First-principles data

* Si (space group Fd-3m, No. 227), H_i at the 90° Shockley partial, Burgers vector 1/6⟨112⟩, line along ⟨110⟩, glide plane (111), core structure: glide set, with the double-period reconstruction, one defect per 15.4 Å of line: DFT (r2SCAN) dNN(H), bulk, q = +1 1.59 angstrom, Löwdin partial charge of H in the bulk for the +1 charge state -0.11 e
* GaAs (space group F-43m, No. 216), hydrogen interstitial at the Ga-core 30-degree Shockley partial, Burgers vector 1/6⟨112⟩, line along ⟨110⟩, glide plane (111), core structure: glide set, with its core atoms paired along the line, one defect per 16.0 Å of line: DFT (r2SCAN) dNN(H), bulk, q = +1 1.54 angstrom, Löwdin partial charge of H in the bulk for the +1 charge state -0.03 e
* Al (space group Fm-3m, No. 225), interstitial hydrogen atom at the 1/2⟨110⟩ edge dislocation, Burgers vector 1/2⟨110⟩, line along ⟨112⟩, glide plane (111), one defect per 9.8 Å of line: DFT (PBEsol) dNN(H) at the dislocation core 1.87 angstrom, Löwdin charge on H at the dislocation core -0.07 e, distance from the dislocation core center to the most stable site 4.2 angstrom, excess Voronoi volume of its most stable site in the clean dislocation core 2.6 %